[PBEsol] hydroxylated m-HfO2(-111) surface (OH coverage: 2.3 nm⁻² terminal, 2.3 nm⁻² bridging), band of the antisymmetric C-H stretch of CH3 bonded to C (2 modes per cell) at the reacting site after the step OH* + EtSH → SEt* + H2O, cell area 1.3 nm² (remark: the product may have lower forms): mean bond length ⟨r⟩ of the stretching bonds = 1.104 Å
[one-shot HSE06 on r2SCAN+rVV10 orbitals and geometries] freestanding (100)-oriented ZrO2 thin film 6 cation layers thick, cut from the ferroelectric orthorhombic Pca2_1 phase, polar c axis, 1 NH substituting for O per face in a 26 Å² surface cell (remark: not checked against measurements; sensitive to the arrangement of H; the k-mesh can miss a band edge): ionisation energy I (mean of top and bottom faces) = 6.29 eV, electron affinity referenced to the mean vacuum level of the two surfaces = 2.22 eV, calculated E_g (counting any surface states) = 4.07 eV
[PBEsol] rutile-structured TiO2, film orientation: (100), strain: 50% of the misfit to MoO2, space group: C2 (remark: not checked against measurements; its symmetry isn't settled): softest optical mode frequency at Γ (24 atoms per cell, LO-TO splitting not included) = 3 cm^-1, maximum zone-center optical frequency ω_max for the 24-atom cell excluding LO-TO splitting = 794 cm^-1
[r2SCAN] ordered Hf0.5Zr0.5O2 (space group Pc), F_O-H_i pair, polar orthorhombic phase, Hf and Zr in alternate (001) planes, charge -2, on the O site with 2 Zr at 2.04 to 2.16 Å and 1 Hf at 2.13 Å, atom: Zr with 1 H at 1.92 Å, 6 O at 2.16 to 2.88 Å and 1 F at 2.24 Å, 1.9 Å from the defect: net Bader charge on Zr in the ground state = 2.06 e, Bader charge difference Δq of Zr (defective minus pristine crystal) = -0.61 e
[r2SCAN+rVV10 on rescaled rev-vdW-DF2 geometries] one Ge atom filling a single Ni vacancy 1.7 Å beneath the Ni/Si-terminated (111) facet of NiSi, cell edges b₀ < a₀ < c₀ (remark: the same calculation in rev-vdW-DF2 missed its lab check on pure metals; metastable, as the impurity lies over 1 eV lower away from the site): Ge_Ni defect formation energy (μ_Ge from solid Ge, μ_Ni from ferromagnetic bulk Ni) = 2.47 eV, segregation energy E_seg with respect to the same type of site at a depth of 4.0 Å (negative if this site is favoured) = -0.65 eV
[DD-PBE0 on HSE06 geometries] gallium phosphide GaP, Ga_i, charge 0, spin 1/2, about Cs symmetry, nucleus: Ga with 4 P at 2.33 to 2.38 Å, 2.93 Å from the atom with the most spin (remark: this charge is never the stable one; the state is in doubt): Voronoi spin population of the atom = 0.021 electrons
[BEEF-vdW on rev-vdW-DF2 geometries] pristine (0001) facet of Co, ordered monolayer of the thiol C11H24OS (R-SH → RS* + ½ H2, R = 11-hydroxyundecyl), 3.81 molecules/nm², 1 per cell (remark: not checked against measurements; uncertain by about 0.2 μB): ΔM_spin of the FM slab upon adsorption = -0.5 μB per molecule
[PBEsol ΔSCF on r2SCAN+rVV10 geometries] bare α-Al2O3(0001), surface O atom (bonded to 2 Al, and to W of the adsorbate; 0.3 Å above the adsorbate-free surface's top heavy atom) beside reacted WF6 (split into F4W (on Al and O) and 2 × F (on Al)), coverage 0.73 per nm² (remark: its lab check passed, but had no case like this; other products may be lower; less sure, as electrons probably drifted into a level that the hole pulls down): O 1s BE (vs. E_vac of the adsorbate-free surface, one-point calibration to experiment) = 537.14 eV, O 1s binding energy shift relative to the substrate peak = 1.67 eV
[RPBE//r2SCAN+rVV10] Si(111), with one H on each top Si atom, etch step (*Si)2SiF2 + H2O(g) → (*Si)SiF2(OH) + *SiH (H2O breaking the Si-Si back bond; once the site has reacted with 1 HF), 1.15 nm² cell (remark: r2SCAN+rVV10 missed its lab check on barriers): energy barrier from the adsorbed state = 1.44 eV, transition-state energy relative to the separated reactants = 1.47 eV, energy barrier for the back reaction = 1.68 eV, E_a,overall (largest rise from any state to a later one) = 1.47 eV
[PBEsol on r2SCAN geometries] additional potassium atom in the amorphous Ta2N matrix, relaxed from the largest voids, site-averaged (remark: not checked against measurements; a learned potential made the glass): solution energy relative to bulk K = 3.27 eV
[r2SCAN-D4/SMD//B3LYP-D4 with no outer waters and a literature proton hydration energy] the aqueous equilibrium [YF(H2O)7]²⁺ ⇌ [YF(OH)(H2O)6]⁺ + H⁺ (remark: the same calculation in ωB97M-V/SMD missed its lab check; the method's mean absolute error on like measurements is 4.0 log units): pKa value at 25 °C = 10.1
[optB88-vdW//r2SCAN+rVV10] clean (0001) surface of ruthenium, (cyclopentadienyl)tris(dimethylamido)hafnium adsorbed on a full inhibitor layer of ethanol (bound by EtOH → C2H5O* + ½ H2; 5.7 per nm²), less one molecule per cell,, 1.57 nm² supercell (remark: not checked against measurements): non-dissociative adsorption energy (negative if bound) = -0.86 eV
[r2SCAN+rVV10] wurtzite Zn0.67Mg0.33O with Y on 4.17% of the cation sites and compensating vacancies on 2.08% of the cation sites, stress-free, one quasi-random Zn29Mg16Y2O48 cell: cell volume normalized per cation site = 23.73 Å³, c-to-a ratio = 1.547, mean internal coordinate u = 0.3967
[rev-vdW-DF2 with spin-orbit coupling] stack of MoSe2, WSe2 and WSe2 (bottom to top) in AbA BcB CaC stacking, stacking notation starts at the bottom, capitals mark anions, common in-plane lattice imposed on the layers (remark: not checked against measurements): wavefunction weight on layer 2 from the bottom at the conduction band edge E_c = 33 %, wavefunction weight on layer 3 from the bottom at the conduction band edge E_c = 8 %
[HSE06 ΔSCF on r2SCAN geometries] InGaZnO4 (amorphous), O atom (neighbours Zn at 1.95 Å (which has 5 O), Zn at 2.00 Å (4 O), In at 2.05 Å (6 O); 3.69 Å from the defect) at an O vacancy holding one H (charge -1; as H on metal; the missing O was bonded to 1 In and 2 Zn; nearest metals Zn at 1.9 Å, In at 2.2 Å, Zn at 2.4 Å, Ga at 3.0 Å and Zn at 3.5 Å) (remark: not checked against measurements; a learned potential made the glass; metals trap two of the electrons, and in HSE06 such forms are almost never as stable as charge +1; without the cell's charged background, about 0.2 eV higher per unit of positive charge): oxygen 1s core-level binding energy minus its mean value in the film without defects = -1.15 eV
[HSE06-D3(BJ)//r2SCAN+rVV10] amorphous Si3N4 with 4.3 NH2 and 4.3 NH per nm², reaction N-H* + HfCl4 → N-HfCl3* + HCl at a full inhibitor layer of trichloro(propyl)silane (bound by Si(nPr)Cl3 + H* → SiC3H7Cl2* + HCl; 2.6 per nm²), 1.16 nm² cell (remark: not checked against measurements; its edge-sharing tetrahedra may be unusually reactive; one patch of a glass that a learned potential made; the slab has a lower form): adsorbed-product state energy with respect to the isolated reactants = 0.26 eV, ΔE_r for non-interacting reactants going to non-interacting products = 0.52 eV